Computed values

r2SCAN predicts that triclinic O8P2SrZr(011) (space group #2) (O termination above 2 O, from the bulk band edges) has an electron affinity of 3.03 eV.
r2SCAN predicts that tetragonal Lu2MoO6(102) (space group #121) (O (out of LuO2) termination above LuO (out of LuO2) and MoO2, from the bulk band edges) has an electron affinity of 3.35 eV.
HSE06 predicts that tetragonal FLiN8Si4Sr4(110) (space group #104) (half a plane of N termination above Si, from the bulk band edges) has an electron affinity of 1.11 eV.
r2SCAN+U gives monoclinic Mn4NiO8(20-1) (space group #12) (half a plane of Ni termination above 2 O, from the bulk band edges) an electron affinity of 3.90 eV.